DFT results

Task: estimate the PET-OMAD-S (machine-learned potential) result for Mg3MoP4 (Pmn21) (-1% uniaxial strain along [100]).
Answer: volume per atom 23 Å³/atom